First-principles data

At the DFT (r2SCAN) level, orthorhombic ZnPdHf₂Ge₂ (Pmc2₁) shows an interband ε2 at 3 eV of 15 and an interband ε2 at 5 eV of 12.

At the DFT (r2SCAN) level, Ta4C3 (C2/m) shows an interband ε2 at 0.5 eV of 50, an interband ε2 at 0.75 eV of 44, an interband ε2 at 1 eV of 29, an interband ε2 at 1.25 eV of 26, an interband ε2 at 1.5 eV of 23 and an interband ε2 at 2 eV of 22.

According to DFT (r2SCAN), LaMg5Pd2 (Immm) has an interband ε2 at 3 eV of 5.5 and an interband ε2 at 5 eV of 3.2.

According to DFT (r2SCAN), Mn2Ir6B (Fm-3m) has an interband ε2 at 0.5 eV of 138, an interband ε2 at 0.75 eV of 88, an interband ε2 at 1 eV of 51, an interband ε2 at 1.25 eV of 39, an interband ε2 at 1.5 eV of 28 and an interband ε2 at 2 eV of 23.

According to r²SCAN+rVV10, orthorhombic AlY₄Se₂ (Cmcm) has an interband ε2 at 3 eV of 6.5 and an interband ε2 at 5 eV of 6.0.

At the DFT (r2SCAN) level, orthorhombic RhHfAs (Pnma) shows an interband ε2 at 3 eV of 17 and an interband ε2 at 5 eV of 9.4.

At the DFT (r2SCAN) level, orthorhombic Ga₈Ir₃La₃ (Immm) shows an interband ε2 at 3 eV of 18 and an interband ε2 at 5 eV of 11.

At the DFT (r2SCAN) level, HfMnGa (P63/mmc) shows an interband ε2 at 0.5 eV of 28, an interband ε2 at 0.75 eV of 53, an interband ε2 at 1 eV of 37, an interband ε2 at 1.25 eV of 34, an interband ε2 at 1.5 eV of 30 and an interband ε2 at 2 eV of 21.

According to DFT (r2SCAN), antiperovskite AlEr₃C has an interband ε2 at 3 eV of 20 and an interband ε2 at 5 eV of 5.5.

According to DFT (r2SCAN), B19 PdZr has an interband ε2 at 0.5 eV of 55, an interband ε2 at 0.75 eV of 45, an interband ε2 at 1 eV of 35, an interband ε2 at 1.25 eV of 31, an interband ε2 at 1.5 eV of 23 and an interband ε2 at 2 eV of 12.

At the DFT (r2SCAN) level, CaIrZnAl (Amm2) shows an interband ε2 at 3 eV of 10 and an interband ε2 at 5 eV of 4.1.

According to DFT (r2SCAN), CaRh2Al2 (P4/mbm) has an interband ε2 at 0.5 eV of 31, an interband ε2 at 0.75 eV of 25, an interband ε2 at 1 eV of 17, an interband ε2 at 1.25 eV of 17, an interband ε2 at 1.5 eV of 20 and an interband ε2 at 2 eV of 14.

At the DFT (r2SCAN) level, hexagonal Ga₂Ni₃Hf (P6₃/mmc) shows an interband ε2 at 3 eV of 12 and an interband ε2 at 5 eV of 8.1.

At the DFT (r2SCAN) level, Ca2RuPdN (P4/mmm) shows an interband ε2 at 3 eV of 5.9 and an interband ε2 at 5 eV of 3.3.

At the DFT (r2SCAN) level, orthorhombic RuMn₃Ti₄ (Pmmm) shows an interband ε2 at 0.5 eV of 70, an interband ε2 at 0.75 eV of 51, an interband ε2 at 1 eV of 38, an interband ε2 at 1.25 eV of 27, an interband ε2 at 1.5 eV of 22 and an interband ε2 at 2 eV of 20.

According to r²SCAN+rVV10, tetragonal SnLa₂SrN (P4/mmm) has an interband ε2 at 3 eV of 12 and an interband ε2 at 5 eV of 7.4.